First-principles data

Calculations on YNi₃Rh₂ (space group P6/mmm) with GGA-PBEsol (remark: doubtful: the cell and its end members may not have kept one structure) yield an alloy formation enthalpy from the P6/mmm parent compounds YNi₅ and YRh₅ of 27.79 meV atom⁻¹.